Calculated properties

GaAs (F-43m) with Pb replacing 3.12% of the Ga atoms (6.9×10²⁰ cm⁻³), periodic array of neutral dopants, at the undoped r2SCAN lattice, no spin-orbit coupling | LAK on r2SCAN geometries (remark: not checked against measurements; its carriers are neither clearly free nor bound) | L-valley energy relative to the conduction band minimum in the undoped host 0.269 eV
GaSb (space group F-43m) doped with Cd to 1.1×10²¹ cm⁻³ (6.25% substitution of Ga), periodic array of neutral dopants, at the undoped r2SCAN+rVV10 lattice, no spin-orbit coupling | LAK on r2SCAN geometries (remark: not checked against measurements) | L-valley energy relative to the conduction band minimum in the undoped host 0.132 eV | change with doping in the height of the L valley above the conduction band edge -0.009 eV | E$_c$(0.81 ΓX) − E$_{CBM}$ in the undoped host 0.467 eV | energy shift upon doping of the conduction valley at 0.81 of the Γ–X distance, measured from the band edge -0.008 eV
ZnTe (F-43m) with In replacing 1.56% of the Zn atoms (2.8×10²⁰ cm⁻³), periodic array of neutral dopants, at the undoped r2SCAN+rVV10 lattice, no spin-orbit coupling | LAK on r2SCAN geometries (remark: not checked against measurements) | L-valley energy relative to the conduction band minimum in the undoped host 0.255 eV | change with doping in the height of the L valley above the conduction band edge 0.016 eV
AlSb (space group F-43m) doped with Ge to 1.1×10²¹ cm⁻³ (6.25% substitution of Sb), periodic array of neutral dopants, at the undoped r2SCAN+rVV10 lattice, no spin-orbit coupling | r2SCAN meta-GGA (remark: not checked against measurements) | L-valley energy relative to the conduction band minimum in the undoped host 0.229 eV | change with doping in the height of the L valley above the conduction band edge -0.016 eV | energy separation of the Γ valley from the lowest conduction band minimum in the undoped crystal 0.626 eV | conduction valley shift (E$_Γ$ − E$_c$)_doped − (E$_Γ$ − E$_c$)_undoped -0.052 eV